First-principles data

dolomite-type barium titanium borate | DFT-r2SCAN | elastic shear modulus: 47 GPa | Young modulus: 124 GPa
low-pressure magnesium boron nitride | DFT-r2SCAN | elastic shear modulus: 41 GPa | Young modulus: 110 GPa